Crystal & Symmetry & Functional & Result \\
\hline
CaLaPdSn$_{2}$ & C2/m & r2SCAN meta-GGA & nearest neighbours (Pd–Sn) 2.70 Å; nearest neighbours (La–Pd) 3.26 Å; nearest neighbours (Ca–Sn) 3.31 Å \\
PuOs$_{2}$Si$_{2}$ & I4/mmm & r2SCAN meta-GGA & nearest neighbours (Os–Si) 2.39 Å; nearest neighbours (Pu–Si) 3.20 Å \\